Simulation summary

Formula  Space group  System  Functional  Result
SnPt2Hf  Fm-3m  -  r2SCAN  electronic DOS in a window of about ±0.2 eV centered on the Fermi energy 0.474 states/eV per atom; average v_F 6.900 10⁵ m/s
BeS  F-43m  on the lattice of BeSe  GW (G0W0@PBEsol)  calculated min. direct gap 5.936 eV
In3CuAg  P3m1  -  PBE  electronic DOS in a window of about ±0.2 eV centered on the Fermi energy 0.355 states/eV per atom
HfZr2CN2  I4/mmm  -  PBEsol  basal-plane resistivity scaling figure of merit (ρ_0λ) 8.945 10⁻¹⁶ Ω m²; ρ_0 × λ (∥ c) 12.33 10⁻¹⁶ Ω m²; Poisson's ratio ν_H in the Hill approximation 0.217; longitudinal sound velocity v_l (polycrystalline) 7.399 km/s; isotropic aggregate V_S 4.448 km/s; elastic Debye temperature θ_D 640.6 K